First-principles data

Co1 Fe5 Mn1 Pt1 (Amm2), at 5 GPa by WC => density of states within about 0.2 eV of the Fermi level 0.924 states/eV per atom, spin polarisation near the Fermi level 9.52 %, largest spin moment on one atom 2.615 μB